Calculated properties

cubic AlFe₂Si in Pm-3m, no. 221, V(Fe)⁰ defect, 32-atom cell, from the pure elements / vdW-DF2 (remark: doubtful: it includes the strain energy of another functional's geometry) / defect formation energy 1.11 eV
tetragonal Pd₈SeZn₂ in P4/mmm, no. 123, V(Se)⁰ defect, 44-atom cell, from the pure elements / r2SCAN+D3(BJ)-ATM / defect formation energy 2.72 eV